Relaxed structures from a DFT study of Nb on Ga's site in GaAlSb2 (P-4m2)

They can include metastable forms and reference structures, such as a clean host or a free molecule. Learned potentials proposed many of the starting structures, and made any amorphous part.

A periodic cell (Al12Ga11NbSb24, charge -4), relaxed in DD-RSH-CAM:
48
Lattice="-4.3383 -8.6766 -6.1288 4.3383 -8.6766 6.1288 -8.6766 4.3383 6.1288" pbc="T T T"
Al -2.371 -10.805 -3.246
Al -2.374 -6.545 -3.233
Al -6.409 -6.384 -3.072
Sb -2.206 -12.958 -1.668
Sb -6.529 -8.653 -1.622
Sb -2.195 -8.678 -1.613
Sb -2.254 -4.405 -1.618
Sb -6.577 -4.254 -1.512
Ga -8.894 -4.308 -0.123
Ga -0.105 -12.913 0.041
Ga -4.363 -8.672 -0.045
Ga -4.377 -4.295 0.016
Ga -0.092 -8.701 0.136
Ga -0.146 -4.456 0.08
Sb -0.153 -15.314 1.226
Sb -0.178 -2.045 1.238
Sb -4.233 -10.853 1.492
Sb -8.756 -6.473 1.463
Sb -4.324 -6.505 1.533
Sb -8.781 -2.165 1.482
Sb 0.24 -10.865 1.677
Sb 0.211 -6.531 1.679
Sb -4.377 -2.224 1.68
Al -6.443 -10.892 2.976
Al -2.048 -10.758 3.046
Al -6.556 -6.508 3.02
Al -2.089 -6.638 3.064
Al -2.108 -2.267 3.077
Al -6.627 -2.163 3.08
Sb 1.183 -8.679 3.967
Sb -6.606 -8.703 4.532
Sb -6.859 -12.98 4.578
Sb -2.164 -4.43 4.595
Sb -6.616 -4.35 4.599
Sb -6.649 0.044 4.565
Sb -2.005 -8.707 4.75
Nb 3.352 -8.681 5.464
Ga -4.35 -8.713 5.977
Ga -4.397 0.045 6.023
Ga -4.374 -4.351 6.097
Ga 0.039 -4.381 6.106
Ga 1.118 -8.683 6.825
Sb -4.344 -6.565 7.569
Sb -4.289 -2.122 7.559
Sb 0.029 -6.445 7.769
Al -2.206 -6.434 9.159
Al -5.596 -6.388 9.917
Al -5.555 -2.307 9.914

A periodic cell (Al12Ga11NbSb24, charge -3, net moment 3 μB), relaxed in DD-RSH-CAM:
48
Lattice="-4.3383 -8.6766 -6.1288 4.3383 -8.6766 6.1288 -8.6766 4.3383 6.1288" pbc="T T T"
Al -2.231 -10.873 -3.099
Al -2.232 -6.455 -3.095
Al -6.511 -6.359 -3.034
Sb -2.21 -13.068 -1.607
Sb -6.511 -8.659 -1.629
Sb -2.198 -8.668 -1.598
Sb -2.199 -4.272 -1.584
Sb -6.535 -4.234 -1.473
Ga -0.069 -13.094 -0.036
Ga -4.366 -8.672 -0.031
Ga -0.053 -8.689 -0.009
Ga -8.781 -4.296 -0.045
Ga -4.338 -4.298 0.015
Ga -0.055 -4.26 -0.013
Ga -2.911 -0.008 0.897
Sb -0.079 -10.908 1.45
Sb -0.072 -6.465 1.444
Sb -0.048 -15.241 1.516
Sb -4.318 -10.854 1.504
Sb -8.722 -6.496 1.487
Sb -4.321 -6.499 1.521
Sb -8.746 -2.118 1.487
Sb -0.045 -2.098 1.513
Sb -4.351 -2.192 1.594
Al -6.505 -10.895 3.024
Al -6.536 -6.525 3.018
Al -6.567 -2.154 3.036
Al -2.178 -10.718 3.123
Al -2.169 -6.664 3.129
Al -2.169 -2.286 3.103
Sb 1.57 -8.669 4.244
Sb -6.567 -8.705 4.543
Sb -6.673 -12.996 4.627
Sb -2.187 -4.444 4.619
Sb -6.557 -4.345 4.559
Sb -6.552 0.026 4.559
Sb -1.903 -8.696 4.807
Ga -4.288 -8.692 5.939
Nb 3.847 -8.669 5.911
Ga -4.376 -4.386 6.116
Ga 0.001 -4.385 6.134
Ga -4.336 0.011 6.058
Sb -4.36 -6.583 7.602
Sb -4.339 -2.165 7.588
Sb -0.007 -6.501 7.703
Al -6.548 -6.496 9.074
Al -6.537 -2.178 9.062
Al -2.2 -6.447 9.181

A periodic cell (Al12Ga11NbSb24, charge -1, net moment 1 μB), relaxed in DD-RSH-CAM with forces of up to 0.11 eV/Å left:
48
Lattice="-4.3383 -8.6766 -6.1288 4.3383 -8.6766 6.1288 -8.6766 4.3383 6.1288" pbc="T T T"
Al -2.163 -10.864 -3.036
Al -6.507 -6.491 -3.042
Al -2.152 -6.471 -3.034
Sb -2.154 -8.666 -1.552
Sb -2.151 -13.038 -1.532
Sb -6.502 -8.673 -1.533
Sb -6.499 -4.323 -1.517
Sb -2.128 -4.306 -1.527
Ga -0.005 -13.076 0.04
Ga -4.318 -8.66 -0.017
Ga -0.011 -8.676 0.007
Ga -8.678 -4.331 -0.008
Ga -4.309 -4.33 -0.004
Ga 0.019 -4.284 0.04
Sb -0.012 -10.859 1.49
Sb -4.323 -10.831 1.502
Sb -8.685 -6.51 1.529
Sb -4.342 -6.502 1.531
Sb -0.01 -6.499 1.495
Sb -8.685 -2.162 1.529
Sb -4.331 -2.169 1.538
Sb 0.011 -15.221 1.602
Sb 0.005 -2.131 1.589
Al 2.14 -10.863 3.032
Al -6.487 -10.836 3.034
Al 2.14 -6.501 3.042
Al -2.161 -10.845 3.059
Al -6.518 -6.515 3.067
Al -2.164 -6.518 3.06
Al -6.512 -2.162 3.061
Al -2.166 -2.182 3.09
Sb -6.465 -13.014 4.524
Sb 2.117 -8.689 4.519
Sb -6.532 -8.689 4.584
Sb -2.185 -8.684 4.595
Sb -2.191 -4.358 4.602
Sb -6.519 -4.337 4.587
Sb -6.507 0.004 4.587
Ga -4.361 -8.676 6.118
Ga -0.001 -8.69 6.11
Ga -4.355 -4.353 6.139
Ga 0.005 -4.341 6.117
Ga -4.337 -0.005 6.128
Sb 0.017 -6.522 7.638
Sb -4.345 -6.521 7.666
Sb -4.348 -2.174 7.658
Al -2.145 -6.52 9.168
Nb -4.346 -4.33 12.219

A periodic cell (Al12Ga11NbSb24, charge -1, net moment 3 μB), relaxed in DD-RSH-CAM:
48
Lattice="-4.3383 -8.6766 -6.1288 4.3383 -8.6766 6.1288 -8.6766 4.3383 6.1288" pbc="T T T"
Al -2.167 -10.877 -3.026
Al -6.529 -6.472 -3.016
Al -2.16 -6.454 -3.022
Sb -2.15 -8.663 -1.559
Sb -2.162 -13.06 -1.538
Sb -6.503 -8.669 -1.535
Sb -6.523 -4.304 -1.497
Sb -2.155 -4.288 -1.513
Ga -0.013 -13.069 0.016
Ga -4.314 -8.654 -0.022
Ga -0.005 -8.677 -0.001
Nb -12.939 -4.331 0.021
Ga -8.709 -4.321 -0.002
Ga -4.331 -4.321 0.012
Ga 0.008 -4.289 0.02
Sb -0.01 -10.866 1.493
Sb -4.316 -10.829 1.488
Sb -8.695 -6.503 1.532
Sb -4.342 -6.501 1.532
Sb -0.017 -6.495 1.496
Sb -8.695 -2.158 1.541
Sb -4.328 -2.153 1.534
Sb -0.019 -2.205 1.645
Sb -0.013 -15.142 1.657
Al -6.483 -10.832 3.002
Al 2.142 -10.844 3.03
Al 2.14 -6.529 3.034
Al -2.167 -10.848 3.055
Al -6.52 -6.514 3.063
Al -2.17 -6.515 3.062
Al -6.508 -2.158 3.055
Al -2.19 -2.195 3.116
Sb -6.434 -13.017 4.448
Sb 2.186 -8.692 4.534
Sb -6.528 -8.695 4.578
Sb -2.173 -8.687 4.583
Sb -2.198 -4.372 4.62
Sb -6.514 -4.335 4.582
Sb -6.51 0.015 4.58
Ga -4.352 -8.686 6.109
Ga 0.04 -8.696 6.072
Ga -4.361 -4.362 6.147
Ga 0.002 -4.355 6.125
Ga -4.34 0.002 6.125
Sb 0.034 -6.543 7.625
Sb -4.353 -2.17 7.648
Sb -4.352 -6.537 7.659
Al -2.137 -6.526 9.13
